Simulation summary

PBE predicts that Tm2S3 [R-3c] has a bulk modulus of 75 GPa.
r²SCAN+rVV10 predicts that CsVOF3 [P4mm] has a largest atomic moment of 0.73 μB, a magnetisation of 0.00 T and a lead of parallel spins over the best other order of -27 meV per magnetic atom.